Simulation summary

Ca(HF2)F [Cmce] was studied in r2SCAN, where its absolute value of the nuclear quadrupole coupling constant of hydrogen equals 0.061 MHz and its maximum hydrogen nuclear quadrupole resonance (NQR) frequency equals 0.047 MHz.
CoGe13Si17P [No. 1] was studied in r2SCAN, where its net spin moment equals 0.00 μB per atom.